First-principles data

When PtPd2NiSi4 in Pm, monoclinic (+1% uniaxial strain along [010]) is calculated with PBEsol, the longest Pt–neighbour distance in the first coordination sphere is 2.832 Å and the average transverse strain is -0.407 %.